Computed values

Task: estimate the r²SCAN result for a (100)-oriented surface of Sr2Pt2Ge (space group Fdd2) (terminated by half a plane of Ge over Sr).
Answer: tensile surface stress averaged over directions 1.3 N/m

Task: estimate the r²SCAN with HSE06 band edges result for K on Ba's site in BaBPO5 (space group P3221) (remark: further charges may be stable).
Answer: unpaired electrons (charge 0) 1 and unpaired electrons (charge -1) 0.00